Computed values

Task: estimate the HSE06 on r2SCAN geometries result for Y-doped cubic SrTiO$_{3}$ (Pm-3m) with 6.25% of the Sr sites substituted (1.0×10²¹ cm⁻³) (periodically repeated neutral dopants, lattice constants fixed at the undoped r2SCAN values, no SOC) (remark: not checked against measurements; forms that distort the whole host were lower).
Answer: Fermi level relative to the conduction band minimum 0.179 eV